{"formula": "W2S3Se", "sg": "P21/m", "xc": "GFN1-xTB (tight binding)", "remark": "doubtful: it relaxed to a cell whose proportions differ from the given one's by over 8%", "relative energy vs. Pmm2 ordering [meV per atom]": 5.084}